{"formula": "trigonal ordered PbGe₂.₅Si₂.₅", "sg": "P3m1, #156", "case": "(0001) plane strained biaxially by +1.6%, remaining dimensions unchanged", "xc": "DFT-r2SCAN", "nearest-neighbor distance averaged over all atoms [angstrom]": 2.446, "shortest center-to-vertex distance in the Si coordination polyhedron [angstrom]": 2.403, "distance from Si to its farthest first-shell neighbor [angstrom]": 2.607}
{"formula": "tetragonal Na₄MgTe₂Cl₂", "sg": "I4/mmm, #139", "case": "-1.5% axial strain in the [110] direction", "xc": "DFT-PBE", "minimum optical phonon frequency ω_min at the Γ point (imaginary modes negative) [1/cm]": -38.34}
{"formula": "trigonal ZnSiN₂", "sg": "P3m1, #156", "case": "(0001) biaxial strain, ε = +2.4%", "xc": "DFT-PBEsol", "remark": "without LO-TO splitting", "highest Γ-point phonon frequency [1/cm]": 972}
{"formula": "trigonal NbW₃SSe₇", "sg": "P3m1, #156", "case": "+2% axial strain in the [1-100] direction", "xc": "PBE+D3(BJ)", "strain-induced change in total energy [meV per atom]": 4.079, "stress along the uniaxial loading direction (positive for tension) [GPa]": 3.389}
{"formula": "tetragonal Hf₃VCN₃", "sg": "I4mm, #107", "xc": "DFT-r2SCAN", "remark": "doubtful", "computed band gap [eV]": 0.00}
{"formula": "cubic Cr₄N", "sg": "P-43m, #215", "xc": "PET-OMat-S (machine-learned potential)", "volume per atom [Å³/atom]": 11.4}
{"formula": "rhombohedral ordered MgSi₀.₅Ge₀.₅O₃", "sg": "R3, #146", "xc": "PBE0@PBE", "computed band gap [eV]": 7.64}
{"formula": "trigonal ordered Sn₀.₇₅Si₀.₂₅Te₂", "sg": "P-3m1, #164", "xc": "LAK", "remark": "doubtful: it includes the strain energy of another functional's geometry", "formation energy [eV per atom]": 0.13}